Calculations on a (100) slab of Cu₂AlBS₄ (space group I4̄) (12.7 Å slab) with DFT-HSE06 (remark: doubtful: the cells may differ in a second way, such as a distortion that only some of them made, so their differences needn't come from the stated change) yield a calculated direct gap E_g,dir of 2.109 eV.
Calculations on a (112̄0) slab of ordered In₀.₈Al₀.₂P₀.₈Sb₀.₂ (space group Cm) (8.4 Å slab) with DFT-HSE06 yield a calculated direct gap E_g,dir of 1.819 eV.